r2SCAN meta-GGA predicts that the point defect Mn(Zr) in cubic ZrN (space group Fm-3m) has a Bader charge of Mn of 1.27 e, a magnetic moment of Mn of 4.15 μB, a relaxation volume of -1.9 Å³ and a shortest Mn-N distance of 2.30 Å.